Simulation summary

F-doped amorphous In-Ga-O (one F_O, In:Ga = 1:2), at an O site originally bonded to Ga at 1.90 Å, Ga at 1.90 Å, Ga at 1.97 Å, In at 2.54 Å, Fermi level at the conduction band minimum, against ½F2 and ½O2 | HSE06 (relaxed in HSE06) (remark: a learned potential made the glass; not checked against measurements; one site in one model) | formation energy (charge +1): 0.09 eV